Pm-3n V3Si(100) on P63/mmc Tm(10-11) was studied in r2SCAN+rVV10, where its work of separation equals 3.29 J/m², its shortest distance across equals 2.84 Å and its contact potential equals 1.06 eV.
Within r2SCAN+rVV10 with HSE06 band edges, Pd(111) deposited on CaTiO3(001) is found to have an electron barrier of 0.84 eV.
Pb(111) deposited on Nb2O5(100) was studied in r2SCAN+rVV10 (remark: this method failed a lab check: a work of adhesion's change between two substrates), where its work of separation equals 0.45 J/m², its work of adhesion (at most twice the metal's surface energy) equals 0.45 J/m² and its contact angle equals 92 degrees.
Within r2SCAN+rVV10, Ni(111) deposited on Li2O(110) (remark: this method failed a lab check: a work of adhesion's change between two substrates) is found to have a work of separation of 1.27 J/m², a work of adhesion (at most twice the metal's surface energy) of 1.27 J/m² and a contact angle of 119 degrees.
Within dielectric-dependent PBE0, amorphous Ti0.6Si0.4O2 on monolayer MoSe2 (remark: a learned potential made the glass; this method failed its lab check) is found to have a computed insulator gap of 6.119 eV.
cubic BaTe(100) with a monoclinic TaSb2(20-1) overlayer was studied in r2SCAN+rVV10 with HSE06 band edges (remark: this method failed a lab check: a barrier's change between two metals on one substrate), where its electron barrier equals 1.52 eV and its hole barrier equals 0.52 eV.
tetragonal K2HgO2(101) on top of hexagonal AlN(11-20) was studied in r2SCAN+rVV10, where its work of separation equals 1.15 J/m², its shortest distance across equals 1.83 Å and its interface dipole equals -4.01 eV.
rhombohedral Bi2Se3(0001) on top of K2NiF4-type Ba2ZrS4(001) was studied in r2SCAN+rVV10, where its work of separation equals 0.36 J/m², its shortest distance across equals 3.40 Å and its interface dipole equals 0.51 eV.
Within r2SCAN+rVV10, orthorhombic Sb2S3(100) on top of tetragonal AlInP2(100) [zincblende (110)] is found to have a work of separation of 0.37 J/m², a shortest distance across of 2.12 Å and an interface dipole of -0.06 eV.
Cd2SeTe(110) contacted by Sc3Si5 was studied in r2SCAN with HSE06 band edges (remark: this method failed a lab check: a barrier's change between two contacts on one III–V crystal; this method failed a lab check: a barrier's change between two nitrides or other such compounds on Si or Ge), where its electron barrier equals -0.11 eV and its hole barrier equals 1.21 eV.
Within r2SCAN+rVV10, P63/mmc Ru(0001) on P-3m1 Ge2Sb2Te5(0001) is found to have a shortest distance across of 2.57 Å and an interface dipole of 0.67 eV.
an orthorhombic Gd3GaO6(110)/orthorhombic Au2O3(010) junction was studied in r2SCAN+rVV10 with HSE06 band edges (remark: 4f levels left out), where its valence offset (film less substrate) equals -0.11 eV and its conduction offset (film less substrate) equals 2.71 eV.
Within r2SCAN+rVV10, hexagonal Ti2AlC(0001) on top of body-centered cubic Mo(110) is found to have a work of separation of 4.84 J/m², a shortest distance across of 2.59 Å and a contact potential of 0.11 eV.
a HfS2/CdPSe3 van der Waals heterostructure was studied in HSE06 with r2SCAN's spin-orbit shift, where its computed lower sheet's gap equals 2.368 eV and its computed upper sheet's gap equals 2.007 eV.
Within r2SCAN+rVV10 with HSE06 band edges, cubic K2O(111) with a CrB-type NiB(110) overlayer (remark: this method failed a lab check: a barrier's change between two metals on one substrate) is found to have an electron barrier of 2.54 eV and a hole barrier of 0.68 eV.
Within DFT-r2SCAN, Si(100) contacted by Sc5Si3 is found to have an interface energy of 0.86 J/m².
Within HSE06 with r2SCAN's spin-orbit shift, a GaGeTe/phosphorene van der Waals heterostructure is found to have a computed lower sheet's gap of 1.554 eV and a computed upper sheet's gap of 1.585 eV.
Sr0.5Pb0.5SnO3/BiSc0.5Y0.5O3 on BiSc0.5Y0.5O3(001) was studied in a dielectric-dependent hybrid with spin–orbit coupling, where its hole barrier from the first layer into the second equals -0.397 eV, its computed first layer's gap equals 3.124 eV and its computed second layer's gap equals 3.568 eV.
CuAu(101) deposited on B-terminated ScB2(0001) was studied in r2SCAN+rVV10, where its work of separation equals 3.35 J/m², its work of adhesion (at most twice the metal's surface energy) equals 2.81 J/m², its contact angle equals 0 degrees and its spacing equals 1.89 Å.
Within r2SCAN with HSE06 band edges, 6H-SiC(000-1) contacted by YGe (remark: this method failed its lab check) is found to have an electron barrier of 2.11 eV and a hole barrier of 0.80 eV.
Ir(001) deposited on LaScO3(001) was studied in r2SCAN+rVV10 with HSE06 band edges, where its electron barrier equals 2.96 eV.
monoclinic ZrO2(11-1) with an orthorhombic MoGe2(001) overlayer was studied in r2SCAN+rVV10 with HSE06 band edges (remark: this method failed a lab check: a barrier's change between two metals on one substrate), where its electron barrier equals 1.27 eV and its hole barrier equals 3.93 eV.
CuPd(110) deposited on SrO(001) was studied in r2SCAN+rVV10, where its spacing equals 2.46 Å.
tetragonal Ga2AsP(112) [zincblende (110)] on top of orthorhombic perovskite YScO3(100) was studied in r2SCAN+rVV10, where its work of separation equals 1.36 J/m², its shortest distance across equals 1.93 Å and its interface dipole equals 1.42 eV.
InAs covered by Si3N4 was studied in DFT-r2SCAN (remark: a learned potential made the glass; this method failed its lab check), where its insulator density equals 2.773 g/cm³ and its insulator's optical permittivity equals 3.871.
(010)-oriented TiSi contact on (110)-oriented silicon, with arsenic substituted for silicon at the interface (2D concentration of 1.59×10¹⁴ atoms per cm²) was studied in DFT-HSE06 (remark: the contact is strongly strained; an idealized interface; the same calculation in r2SCAN failed its lab check), where its energy relative to the main interface site (in place of Si, in the interior of Si) equals 1.21 eV, its energy relative to the main interface site (in place of Si, in the third atomic layer of Si) equals 0.94 eV, its energy relative to the main interface site (in place of Si, in the first atomic layer of Si) equals 0.00 eV and its energy relative to the main interface site (in place of Si, in the interior of TiSi) equals 0.88 eV.
I4/mmm NbGa3(101) on F-43m AlSb(110) was studied in r2SCAN+rVV10 (remark: this method failed a lab check: work of separation), where its work of separation equals 1.68 J/m².
NaCl-type ThP(100) on top of t-HfO2(001) was studied in r2SCAN+rVV10, where its shortest distance across equals 2.35 Å and its interface dipole equals -1.12 eV.
Fe(110) on B-ended HfB2(0001) (aluminium diboride structure) was studied in r2SCAN+rVV10, where its work of separation equals 5.48 J/m², its work of adhesion (at most twice the metal's surface energy) equals 5.48 J/m², its contact angle equals 22 degrees and its spacing equals 1.73 Å.
α-SrTa2O6(100) with a cubic LaPt2(110) overlayer was studied in r2SCAN+rVV10 with HSE06 band edges (remark: this method failed a lab check: a barrier's change between two metals on one substrate), where its electron barrier equals 0.33 eV and its hole barrier equals 4.47 eV.
the AlGaSb (62.5% Al)–AlGaSb (75% Al) heterointerface, pseudomorphic on Al0.75Ga0.25Sb(001) was studied in HSE06 with spin–orbit coupling, where its electron barrier from the first layer into the second equals 0.051 eV, its hole barrier from the first layer into the second equals 0.063 eV, its computed first layer's gap equals 1.303 eV and its computed second layer's gap equals 1.418 eV.
Within r2SCAN+rVV10 with HSE06 band edges, a tetragonal BaWO4(001)/orthorhombic Rb2Se3(010) junction is found to have a valence offset (film less substrate) of -3.89 eV and a conduction offset (film less substrate) of 0.78 eV.